Simulation summary

formula & system & functional & remark & Bader charge of the reacting O atom at the transition state [e] & Bader charge of the reacting Si atom at the transition state [e] & Bader charge of the reacting Zr atom at the transition state [e] & Bader charge of the reacting N atom at the transition state [e] \\
\hline
amorphous SiO2 with 4.1 OH per nm² & reaction O-[C3H9Si]* + Zr(NMe2)4 → O-Zr(NMe2)3* + [C3H9Si]NMe2 (Zr(NMe2)4 = tetrakis(dimethylamido)zirconium) at a full inhibitor layer of (dimethylamino)trimethylsilane (bound by SiMe3(NMe2) + H* → SiC3H9* + C2H7N; 2.8 per nm²), 1.45 nm² cell & r²SCAN+rVV10 & one patch of a glass that a learned potential made; the slab has a lower form & -1.68 & 2.96 & 2.33 & -1.22 \\